Calculated properties

r²SCAN on r²SCAN+rVV10 geometries run on amorphous SiO2 after drying, with 1.4 free OH/nm² and exposed, strained Si centers, surface O atom (bonded to 2 Si, and to Mo of the adsorbate; 0.8 Å below the adsorbate-free surface's top heavy atom; one of 2 alike) beside reacted Mo(NMe2)4 (split into C6H18MoN3 (on O) and C2H6N (on Si)), coverage 0.69 per nm² (remark: one small patch, and a learned potential made the glass; the surface is metastable, as it has a lower form; other products may be lower; less sure, as electrons probably drifted into a level that the hole pulls down) finished: QTAIM charge of O in the presence of the core hole, including the hole's charge = -0.96 e